{"formula": "CdCsP3O6", "sg": "#146", "xc": "MACE-MPA-0+D3(BJ) (machine-learned potential)", "Voigt–Reuss–Hill shear modulus [GPa]": 14.68, "E_VRH [GPa]": 38.45, "elastic stiffness constant C11 [GPa]": 37.46, "elastic stiffness constant C12 [GPa]": 23.50, "elastic stiffness constant C13 [GPa]": 23.99, "elastic stiffness constant C33 [GPa]": 118.3}
{"formula": "AlGa2PAs2", "sg": "#8", "case": "-2% isotropic strain within the (001) plane", "xc": "PBEsol", "electron effective mass [m0]": 0.35}
{"formula": "WC-type chromium monocarbide", "sg": "#187", "case": "-1% isotropic strain within the (0001) plane", "xc": "PBEsol", "density of states within about 0.2 eV of the Fermi energy [states/eV per atom]": 0.300, "average Fermi velocity [10⁵ m/s]": 3.981, "total energy per atom referenced to zero strain [meV atom⁻¹]": 3.828, "average in-plane stress (tensile positive) [GPa]": -7.620}
{"formula": "Co2Si", "sg": "P-62m", "case": "at 5 GPa", "xc": "PBE", "theoretical energy band gap [eV]": 0.00, "experiment": "Co2Si (Pnma) at ambient pressure: band gap 0 eV (metallic, no gap)"}
{"formula": "ordered Cs0.5Li1.5S", "sg": "#164", "xc": "WC", "atomic volume [Å³ per atom]": 31.3}
{"formula": "zirconium disulfide (ZrS2)", "sg": "#225", "xc": "WC", "formation energy per atom [eV/atom]": -1.37, "experiment": "ZrS2 (α, P-3m1): formation enthalpy -577.39 kJ/mol (298 K)"}
{"formula": "In7Co11Mg2", "sg": "#10", "xc": "PBE", "highest spin moment of any atom [Bohr magnetons]": 1.740}
{"formula": "ordered In0.5Ga0.5Sb0.375As0.625", "sg": "#156", "xc": "MACE-MPA-0 (machine-learned potential)", "Voigt–Reuss–Hill shear modulus [GPa]": 23.21, "E_VRH [GPa]": 60.17, "elastic stiffness constant C11 [GPa]": 78.96, "elastic stiffness constant C12 [GPa]": 37.55, "elastic stiffness constant C13 [GPa]": 27.16, "elastic stiffness constant C33 [GPa]": 101.7}
{"formula": "MgZn5O6", "sg": "R3", "xc": "MACE-MPA-0 (machine-learned potential)", "Voigt–Reuss–Hill shear modulus [GPa]": 40.76, "E_VRH [GPa]": 110.6, "elastic stiffness constant C11 [GPa]": 188.7, "elastic stiffness constant C12 [GPa]": 109.0, "elastic stiffness constant C13 [GPa]": 92.27, "elastic stiffness constant C33 [GPa]": 194.7}
{"formula": "CuLiCl2", "sg": "#166", "case": "pressurized to 3 GPa", "xc": "r2SCAN", "atomic volume [Å³ per atom]": 15.7}
{"formula": "ordered Mg0.5Cd0.5SnO3", "sg": "#146", "case": "-1% isotropic strain within the (0001) plane", "xc": "PBE", "electron effective mass [m0]": 0.22}
{"formula": "HfSi5C4Ge2", "sg": "#25", "xc": "PET-OMat-S (machine-learned potential)", "lowest q = 0 optical phonon frequency ν_opt (minus sign if imaginary) [cm⁻¹]": 39.26}